First-principles data

1. CdSn2Se2S (I4/mmm): r²SCAN+rVV10 density of electronic states g(E) within roughly 0.4 eV on either side of the Fermi level 0.075 states/eV per atom, energy relative to the composition-weighted average of CdSn2S3 and CdSn2Se3 in their I4/mmm forms 4.953 meV/atom
2. tetragonal Sc2CrPt9 (P4/mmm), neutral Pt monovacancy (VPt) (site 1 of 4), 24-atom supercell: PBEsol density of electronic states g(E) within roughly 0.4 eV on either side of the Fermi level 0.744 states/eV per atom, spin polarisation of the electronic states near the Fermi level 30.17 %, total spin moment per cell 3.393 Bohr magnetons, largest atomic spin magnetic moment 2.376 Bohr magnetons
3. TiV2Mo (F-43m), Ag substituting for Mo, 25% Ag: AM05 density of electronic states g(E) within roughly 0.4 eV on either side of the Fermi level 1.323 states/eV per atom
4. tetragonal Ti5Te4 (I4/m): LDA density of electronic states g(E) within roughly 0.4 eV on either side of the Fermi level 0.829 states/eV per atom
5. monoclinic Ti8C3N4 (C2/m), substitutional P impurity at the C site (PC) (site 2 of 2), 1 of 6 replaced: r2SCAN density of electronic states g(E) within roughly 0.4 eV on either side of the Fermi level 0.368 states/eV per atom
6. CaMnRuGe2 (I-4m2), Cd substituting for Ca, 1 in 5: r²SCAN+rVV10 density of electronic states g(E) within roughly 0.4 eV on either side of the Fermi level 0.439 states/eV per atom, spin polarisation of the electronic states near the Fermi level -13.55 %, total spin moment per cell 15.26 Bohr magnetons, largest atomic spin magnetic moment 3.452 Bohr magnetons
7. hexagonal YMn6Ge6 (P6/mmm), substitutional As impurity at the Ge site (AsGe) (site 2 of 3), 5.56% As substitution: r2SCAN density of electronic states g(E) within roughly 0.4 eV on either side of the Fermi level 0.434 states/eV per atom, spin polarisation of the electronic states near the Fermi level -10.04 %, total spin moment per cell 39.35 Bohr magnetons, largest atomic spin magnetic moment 2.541 Bohr magnetons
8. monoclinic Pt7Ag4 (C2/m): PBEsol density of electronic states g(E) within roughly 0.4 eV on either side of the Fermi level 0.769 states/eV per atom, isotropic shear modulus μ (Hill approximation) 65.42 GPa, Young's modulus E in the Hill approximation 178.1 GPa, ν_VRH 0.361, vL (polycrystal) 4.139 km s⁻¹, transverse elastic wave velocity in the polycrystal 1.932 km s⁻¹
9. orthorhombic Y2MnS4 (Cmc2_1), substitutional O impurity at the S site (OS) (site 4 of 4), 1 of 16 replaced: PBEsol (remark: not the ground state; doubtful: the moment doesn't fit the electron count, so bands are partly filled on this k-mesh) density of electronic states g(E) within roughly 0.4 eV on either side of the Fermi level 0.190 states/eV per atom, spin polarisation of the electronic states near the Fermi level 77.09 %, total spin moment per cell 19.8 Bohr magnetons, largest atomic spin magnetic moment 4.232 Bohr magnetons
10. tetragonal MgPdGa (I4mm): PBEsol density of electronic states g(E) within roughly 0.4 eV on either side of the Fermi level 0.284 states/eV per atom
11. cubic spinel CuRh2O4, neutral Rh monovacancy (VRh), 28-atom supercell: PBEsol density of electronic states g(E) within roughly 0.4 eV on either side of the Fermi level 0.812 states/eV per atom, total spin moment per cell 0.000 Bohr magnetons, largest atomic spin magnetic moment 0.000 Bohr magnetons
12. trigonal Nb2C (P-3m1), substitutional Zr impurity at the Nb site (ZrNb), 1 of 18 replaced: r²SCAN+rVV10 density of electronic states g(E) within roughly 0.4 eV on either side of the Fermi level 0.448 states/eV per atom
13. tetragonal Mn2B (I4/mcm): MS2 density of electronic states g(E) within roughly 0.4 eV on either side of the Fermi level 0.940 states/eV per atom
14. rhombohedral Ba4Ag2Ga (R-3m), substitutional Cd impurity at the Ag site (CdAg), 1 of 8 replaced: r²SCAN+SOC density of electronic states g(E) within roughly 0.4 eV on either side of the Fermi level 0.748 states/eV per atom
15. tetragonal Ba2Au4AgSi3 (P-4m2), neutral Ba monovacancy (VBa), 30-atom supercell: r2SCAN density of electronic states g(E) within roughly 0.4 eV on either side of the Fermi level 0.412 states/eV per atom
16. cubic Nb6PtAl (Pm-3), neutral Nb monovacancy (VNb), 32-atom supercell: HSE06 density of electronic states g(E) within roughly 0.4 eV on either side of the Fermi level 0.839 states/eV per atom
17. tetragonal Pt5NiP (P4/mmm), substitutional Sb impurity at the P site (SbP), 1 of 4 replaced: PBEsol (remark: not the ground state; doubtful) density of electronic states g(E) within roughly 0.4 eV on either side of the Fermi level 1.149 states/eV per atom
18. triclinic Ca3Mg7In4 (P-1), neutral Ca antisite on the Mg site (CaMg) (next to 2 Ca, 3 In and 5 Mg), 28-atom supercell: r2SCAN density of electronic states g(E) within roughly 0.4 eV on either side of the Fermi level 0.463 states/eV per atom
19. Sn5Ge4Si (Cm), Sb substituting for Sn (site 5 of 5), 10% Sb: HSE06 density of electronic states g(E) within roughly 0.4 eV on either side of the Fermi level 0.223 states/eV per atom
20. VSiTe (P4/nmm), I substituting for Te, 1 in 8: r²SCAN+SOC density of electronic states g(E) within roughly 0.4 eV on either side of the Fermi level 0.574 states/eV per atom
21. monoclinic TaMo7N8 (Cm), substitutional P impurity at the N site (PN) (site 5 of 6), 1 of 16 replaced: r2SCAN density of electronic states g(E) within roughly 0.4 eV on either side of the Fermi level 0.393 states/eV per atom
22. NdCoSi3 (I4mm): r²SCAN+SOC density of electronic states g(E) within roughly 0.4 eV on either side of the Fermi level 0.699 states/eV per atom, largest atomic spin magnetic moment 2.860 Bohr magnetons, highest atom-resolved orbital moment mL in absolute value 1.689 Bohr magnetons
23. tetragonal Ni8In2P (P4/mmm): r2SCAN density of electronic states g(E) within roughly 0.4 eV on either side of the Fermi level 0.781 states/eV per atom
24. orthorhombic NbRhAl2 (Cmmm): LDA density of electronic states g(E) within roughly 0.4 eV on either side of the Fermi level 0.395 states/eV per atom
25. tetragonal Sc4SbTe3 (I4/mmm), neutral native Sc interstitial (Sc_i), 32-atom supercell: HSE06 density of electronic states g(E) within roughly 0.4 eV on either side of the Fermi level 0.567 states/eV per atom
26. Ag2AuSn (Cmcm): PBEsol density of electronic states g(E) within roughly 0.4 eV on either side of the Fermi level 0.315 states/eV per atom, highest Γ-point phonon frequency of the simulation cell 156.6 1/cm
27. trigonal Rh2NiZn3 (P-3m1): r²SCAN+rVV10 density of electronic states g(E) within roughly 0.4 eV on either side of the Fermi level 0.453 states/eV per atom
28. monoclinic Ta4Se3S3 (Pm): BEEF-vdW density of electronic states g(E) within roughly 0.4 eV on either side of the Fermi level 0.416 states/eV per atom
29. tetragonal IrPdNi2Si2 (P4mm), neutral Ni monovacancy (VNi), 24-atom supercell: HSE06 density of electronic states g(E) within roughly 0.4 eV on either side of the Fermi level 0.285 states/eV per atom
30. rhombohedral TaNbC2 (R3m): PBEsol density of electronic states g(E) within roughly 0.4 eV on either side of the Fermi level 0.139 states/eV per atom
31. trigonal AgAl (P3m1), substitutional Au impurity at the Ag site (AuAg) (site 3 of 3), 8.33% Au substitution: r²SCAN+SOC density of electronic states g(E) within roughly 0.4 eV on either side of the Fermi level 0.266 states/eV per atom
32. hexagonal ZrTiCSe (P6_3mc), substitutional Si impurity at the C site (SiC), 1 of 8 replaced: TM density of electronic states g(E) within roughly 0.4 eV on either side of the Fermi level 0.321 states/eV per atom